DFT results

formula & space group & case & theory & remark & result \\
\hline
gas-phase Ir(EtCp)(CO)_2 + CH$_{3}$ ⟶ Ir(cyclo[C(CH$_{2}$CH$_{2}$)CHCHCHCH])(CO)$_{2}$ + CH$_{4}$ & - & - & transition-state theory with Eckart tunneling on ωB97M-V//ωB97X-D3(BJ) & not checked against measurements & high-pressure-limit log₁₀(reaction efficiency per collision) at 100 °C -11.0; high-pressure-limit log₁₀(reaction efficiency per collision) at 200 °C -9.9; high-pressure-limit log₁₀(reaction efficiency per collision) at 300 °C -9.0; high-pressure-limit log₁₀(reaction efficiency per collision) at 400 °C -8.4 \\
TaSi2 & P6222 & dissolved Sb, rich limits set by the pure elements or spontaneous vacancies, ignoring other compounds & optB86b-vdW on r2SCAN geometries & not checked against measurements & activation energy for interstitial diffusion at equilibrium under Ta-rich conditions, referenced to the most stable site 6.85 eV; activation energy for interstitial diffusion at equilibrium under Si-rich conditions, referenced to the most stable site 6.17 eV \\